First-principles data

SrLaCo [Cmcm], (001) surface, 5.9 Å film
functional: r2SCAN+SOC
remark: doubtful: it includes the strain energy of another functional's geometry
surface energy per unit area: 0.5 J/m^2

Ruddlesden-Popper Sr₃Fe₂O₆(101) surface [I4/mmm], d_slab = 3.7 Å
functional: rigid-ion Morse (force field)
remark: not the ground state
surface energy per unit area: 1.2 J/m^2

Y4IrAg3 [P4/mmm], (110) surface, 4.9 Å film
functional: PET-OMat-S (machine-learned potential)
surface energy per unit area: 0.8 J/m^2

NiAu [P4/nmm], (001) surface, 13.9 Å film
functional: r2SCAN meta-GGA
surface energy per unit area: 1.0 J/m^2

RbAuS2 [Cmcm], (100) surface, 8.5 Å film
functional: r2SCAN meta-GGA
surface energy per unit area: 0.2 J/m^2

CuGeO₃(010) surface [P2₁/c], d_slab = 10.1 Å
functional: HISS
remark: doubtful: it includes the strain energy of another functional's geometry
surface energy per unit area: 1.3 J/m^2

La2Y3 [R-3m], (10-11) surface, 9.3 Å film
functional: vdW-DF2
surface energy per unit area: 1.0 J/m^2

Ta₂Al₃(100) surface [Fdd2], d_slab = 4.6 Å
functional: PET-OMAD-S (machine-learned potential)
surface energy per unit area: 1.9 J/m^2

YFeF₆(100) surface [C2/m], d_slab = 7.9 Å
functional: HSE06 hybrid DFT
remark: doubtful: it includes the strain energy of another functional's geometry
surface energy per unit area: 1.0 J/m^2

NbRhAu(110) surface [I4mm], d_slab = 4.7 Å
functional: PET-MAD-S 1.6 (machine-learned potential)
surface energy per unit area: 1.8 J/m^2

LaY₅As₆(010) surface [C2/m], d_slab = 12.3 Å
functional: r2SCAN meta-GGA
surface energy per unit area: 1.5 J/m^2

Ti3Sn [Cmcm], (110) surface, 10.0 Å film
functional: DFT (PBEsol)
surface energy per unit area: 1.7 J/m^2